Simulation summary

Calculations on CaCu2S2 [Pnma] with r²SCAN shifted to the HSE06 gap yield a n (E ∥ a, λ = 589 nm) of 3.04, a n (E ∥ b, λ = 589 nm) of 3.11 and an index of refraction for c-polarized light (589 nm) of 3.09.
With r²SCAN+U shifted to the HSE06 gap, we obtain for monoclinic Li3Co3MnO8 [No. 12] a n(589 nm, E ⊥ ab) of 2.17, a n (E ∥ a, λ = 589 nm) of 2.49 and a n (E ∥ b, λ = 589 nm) of 2.52.
With r²SCAN+rVV10 shifted to the HSE06 gap, we obtain for Al2Po3 [Imm2] a n (E ∥ a, λ = 589 nm) of 3.24, a n (E ∥ b, λ = 589 nm) of 3.62 and an index of refraction for c-polarized light (589 nm) of 3.73.
Calculations on rhombohedral RaPdF6 [No. 166] with r²SCAN shifted to the HSE06 gap yield a no(589 nm) of 1.72 and an index of refraction for c-polarized light (589 nm) of 1.76.
With r²SCAN+rVV10 shifted to the HSE06 gap, we obtain for monoclinic Ca2MgBr6 [No. 12] a refractive index at 589 nm for light polarized at 34° to a of 1.81, a n (E ∥ b, λ = 589 nm) of 1.84 and a n at 589 nm along the indicatrix axis 46° from the crystallographic c axis of 1.85.
With r²SCAN shifted to the HSE06 gap, we obtain for trigonal DyTmO2(CN2) [No. 156] a no(589 nm) of 1.86 and an index of refraction for c-polarized light (589 nm) of 2.22.
With r²SCAN+U shifted to the HSE06 gap, we obtain for RaSr3Mn4O12 [P-6m2] a no(589 nm) of 2.37 and an index of refraction for c-polarized light (589 nm) of 2.53.
Calculations on triclinic KHTeO3 [No. 2] with r²SCAN shifted to the HSE06 gap yield a refractive index for 589 nm light polarised at an angle of 38° to the b-axis of 1.70, a refractive index for 589 nm light polarised at an angle of 53° to the b-axis of 1.80 and a n at 589 nm along the indicatrix axis 37° from the crystallographic c axis of 1.83.
With r²SCAN+rVV10 shifted to the HSE06 gap, we obtain for C7H19Cl2CuN3 [P-1] a refractive index at 589 nm nearly normal to the bc plane of 1.64, a n at 589 nm along the indicatrix axis 8° from the crystallographic c axis of 1.67 and a refractive index for 589 nm light polarised at an angle of 3° to the b-axis of 1.73.
Calculations on Cs2TlLaO4 [I-4] with r²SCAN+rVV10 shifted to the HSE06 gap yield a no(589 nm) of 1.98 and an index of refraction for c-polarized light (589 nm) of 1.89.
Calculations on rhombohedral BaEu2(PO4)2 [No. 166] with r²SCAN shifted to the HSE06 gap yield a no(589 nm) of 1.83 and an index of refraction for c-polarized light (589 nm) of 1.80.
With r²SCAN+U shifted to the HSE06 gap, we obtain for orthorhombic La3MoO7 [No. 19] a n (E ∥ a, λ = 589 nm) of 2.30, a n (E ∥ b, λ = 589 nm) of 2.31 and an index of refraction for c-polarized light (589 nm) of 2.41.
Calculations on monoclinic PtSnSe4 [No. 10] with r²SCAN+rVV10 shifted to the HSE06 gap yield a n at 589 nm along the indicatrix axis 41° from the crystallographic c axis of 3.99, a n (E ∥ b, λ = 589 nm) of 4.56 and a refractive index at 589 nm for light polarized at 42° to a of 4.65.
Calculations on monoclinic KMnGeF5 [No. 15] with r²SCAN+U shifted to the HSE06 gap yield a n (E ∥ b, λ = 589 nm) of 1.55, a refractive index at 589 nm for light polarized at 23° to a of 1.57 and a n at 589 nm along the indicatrix axis 48° from the crystallographic c axis of 1.58.
Calculations on C6H12O14P2Zn [P-1] with r²SCAN+rVV10 shifted to the HSE06 gap yield a n at 589 nm along the indicatrix axis 41° from the crystallographic c axis of 1.54, a refractive index at 589 nm for light polarized at 44° to a of 1.66 and a refractive index for 589 nm light polarised at an angle of 23° to the b-axis of 1.78.
With r²SCAN+rVV10 shifted to the HSE06 gap, we obtain for monoclinic RbBaVSe4 [No. 11] a n at 589 nm along the indicatrix axis 41° from the crystallographic c axis of 2.72, a refractive index at 589 nm for light polarized at 21° to a of 3.20 and a n (E ∥ b, λ = 589 nm) of 3.23.
Calculations on rhombohedral Na6AlF12 [No. 148] with r²SCAN shifted to the HSE06 gap yield a no(589 nm) of 1.46 and an index of refraction for c-polarized light (589 nm) of 1.47.
Calculations on C14H15BrN2O2 [C2] with r²SCAN+rVV10 shifted to the HSE06 gap yield a n (E ∥ b, λ = 589 nm) of 1.71, a refractive index at 589 nm for light polarized at 11° to a of 1.74 and a n at 589 nm along the indicatrix axis 27° from the crystallographic c axis of 1.96.
With r²SCAN+rVV10 shifted to the HSE06 gap, we obtain for orthorhombic Cs2PbBr3F [No. 71] a n (E ∥ a, λ = 589 nm) of 1.74, a n (E ∥ b, λ = 589 nm) of 2.04 and an index of refraction for c-polarized light (589 nm) of 1.91.
Calculations on monoclinic RbCo2F6 [No. 12] with r²SCAN+U shifted to the HSE06 gap yield a n (E ∥ b, λ = 589 nm) of 0.95, a refractive index at 589 nm for light polarized at 48° to a of 1.50 and a n at 589 nm along the indicatrix axis 24° from the crystallographic c axis of 1.59.
Calculations on monoclinic KCe(CO3)(PO4) [No. 4] with r²SCAN shifted to the HSE06 gap yield a n (E ∥ b, λ = 589 nm) of 1.79, a refractive index at 589 nm for light polarized at 22° to a of 1.85 and a n at 589 nm along the indicatrix axis 21° from the crystallographic c axis of 2.06.
Calculations on monoclinic Na2PbUCl8 [No. 10] with r²SCAN+U shifted to the HSE06 gap yield a refractive index at 589 nm for light polarized at 39° to a of 1.72, a n (E ∥ b, λ = 589 nm) of 1.79 and a n at 589 nm along the indicatrix axis 41° from the crystallographic c axis of 1.80.
With r²SCAN shifted to the HSE06 gap, we obtain for Na2Ag(CO3)2 [P21/c] a refractive index at 589 nm for light polarized at 30° to a of 1.81, a n at 589 nm along the indicatrix axis 54° from the crystallographic c axis of 1.90 and a n (E ∥ b, λ = 589 nm) of 2.28.
With r²SCAN shifted to the HSE06 gap, we obtain for BaGaAlO4 [C2] a n at 589 nm along the indicatrix axis 36° from the crystallographic c axis of 1.71, a n (E ∥ b, λ = 589 nm) of 1.73 and a refractive index at 589 nm for light polarized at 38° to a of 1.74.